Simulation summary

DFT-HSE06 run on Ta5AlSi2 [I4/mcm] finished: density of states within about 0.4 eV of the Fermi energy = 0.196 states/eV per atom, isotropic shear modulus μ (Hill approximation) = 149.8 GPa, Young's modulus E in the Hill approximation = 366.2 GPa, second-order elastic constant C11 = 437.2 GPa, second-order elastic constant C12 = 101.1 GPa, second-order elastic constant C13 = 125.7 GPa
DFT-HSE06 run on AlIn2As3 [No. 164], neutral Al_As center (next to 6 In), 24-atom cell finished: density of states within about 0.4 eV of the Fermi energy = 0.339 states/eV per atom
r²SCAN-L run on Ti5Si [No. 155], neutral N_i center, 24-atom cell finished: density of states within about 0.4 eV of the Fermi energy = 0.978 states/eV per atom
DFT-r2SCAN run on Ba2CaLa3Ge3Sn3 [C2] finished: density of states within about 0.4 eV of the Fermi energy = 0.676 states/eV per atom, E_mix (ref. CaLaGeSn and BaLaGeSn, both Amm2) = 14.28 meV atom⁻¹
DFT-HSE06 run on Mo5Nb4 [No. 164], W_Nb center (next to 8 Mo and 6 Nb), 1 in 16 finished: density of states within about 0.4 eV of the Fermi energy = 0.445 states/eV per atom
AM05 run on AlZnYLa [No. 216] finished: density of states within about 0.4 eV of the Fermi energy = 0.788 states/eV per atom
DFT-HSE06 run on ZnRh4La2Ge3 [No. 115], neutral Rh_Ge center (4-fold site), 30-atom cell finished: density of states within about 0.4 eV of the Fermi energy = 0.419 states/eV per atom
DFT-r2SCAN run on Pd6Ca2As3 [No. 157], Sc_Ca center, 1 in 6 finished: density of states within about 0.4 eV of the Fermi energy = 0.335 states/eV per atom
SG4 run on V7Ti5 [No. 164] finished: density of states within about 0.4 eV of the Fermi energy = 1.966 states/eV per atom
SOGGA11 run on Ta3In [Pm-3n], neutral Ta-on-In antisite, 32-atom cell finished: density of states within about 0.4 eV of the Fermi energy = 1.092 states/eV per atom
DFT-PBEsol run on Zn2RhHf [No. 35] finished: density of states within about 0.4 eV of the Fermi energy = 0.578 states/eV per atom, isotropic shear modulus μ (Hill approximation) = 43.39 GPa, Young's modulus E in the Hill approximation = 117.5 GPa, Poisson's ratio from the Hill-averaged bulk and shear moduli = 0.353, polycrystalline longitudinal sound velocity = 4.156 km s⁻¹, transverse wave speed cT in a polycrystalline solid = 1.979 km s⁻¹
DFT-r2SCAN run on tetragonal yttrium bismuth oxide (Y2BiO2) [I4/mmm], bismuth-site aluminum, sublattice concentration 1/5 finished: density of states within about 0.4 eV of the Fermi energy = 0.232 states/eV per atom